Compound & Space group & Case & Method & Result \\
\hline
pyrite-type ruthenium ditelluride & - & pressure: 2 GPa & r2SCAN & isotropic shear modulus μ (Hill approximation) 88.58 GPa; Young's modulus (Voigt–Reuss–Hill average) 216.8 GPa; elastic modulus C11 281.4 GPa; elastic modulus C12 55.25 GPa; elastic modulus C44 75.20 GPa \\
Hf2FeCoAl8 & I4/mmm & - & PET-OMat-S (machine-learned potential) & isotropic shear modulus μ (Hill approximation) 60.09 GPa; Young's modulus (Voigt–Reuss–Hill average) 153.6 GPa; elastic modulus C11 177.8 GPa; elastic modulus C12 78.16 GPa; elastic modulus C13 92.29 GPa; elastic modulus C33 156.8 GPa \\
LaSc2In & P4/mmm & - & MACE-MPA-0 (machine-learned potential) & isotropic shear modulus μ (Hill approximation) 22.48 GPa; Young's modulus (Voigt–Reuss–Hill average) 57.48 GPa; elastic modulus C11 72.95 GPa; elastic modulus C12 25.93 GPa; elastic modulus C13 39.19 GPa; elastic modulus C33 43.39 GPa \\
TaV4CN4 & P3m1 & - & SevenNet-0 (machine-learned potential) & isotropic shear modulus μ (Hill approximation) 99.98 GPa; Young's modulus (Voigt–Reuss–Hill average) 270.5 GPa; elastic modulus C11 462.6 GPa; elastic modulus C12 255.5 GPa; elastic modulus C13 162.9 GPa; elastic modulus C33 681.3 GPa \\
Ga4Al3N5As2 & Cm & - & PET-MAD-S 1.6 (machine-learned potential) & isotropic shear modulus μ (Hill approximation) 76.48 GPa; Young's modulus (Voigt–Reuss–Hill average) 193.2 GPa; maximum zone-centre vibrational frequency of the computational cell 739.8 cm^-1; ν_VRH 0.263; longitudinal sound speed in the polycrystalline material 6.853 km s⁻¹; S-wave velocity of the polycrystalline material 3.888 km s⁻¹ \\
ordered Sn0.25Si0.375Ge0.375 & Cm & - & PBEsol & isotropic shear modulus μ (Hill approximation) 43.46 GPa; Young's modulus (Voigt–Reuss–Hill average) 107.4 GPa; maximum zone-centre vibrational frequency of the computational cell 456.9 cm^-1; mixing enthalpy with respect to Cm SnSi3 and Cm SnGe3 -4.695 meV/atom; ν_VRH 0.235; Vickers hardness (empirical model) 6.563 GPa \\
Ca3HgF8 & Pm-3m & - & PET-MAD-S 1.6 (machine-learned potential) & isotropic shear modulus μ (Hill approximation) 36.15 GPa; Young's modulus (Voigt–Reuss–Hill average) 95.38 GPa; maximum zone-centre vibrational frequency of the computational cell 387.7 cm^-1; mixing enthalpy with respect to Fm-3m CaF2 and Fm-3m HgF2 -3.104 meV/atom; ν_VRH 0.319; longitudinal sound speed in the polycrystalline material 5.343 km s⁻¹ \\
Ba3SiSe5 & I4/mcm & - & MACE-MPA-0 (machine-learned potential) & isotropic shear modulus μ (Hill approximation) 16.00 GPa; Young's modulus (Voigt–Reuss–Hill average) 41.64 GPa; elastic modulus C11 47.79 GPa; elastic modulus C12 21.98 GPa; elastic modulus C13 30.88 GPa; elastic modulus C33 55.84 GPa \\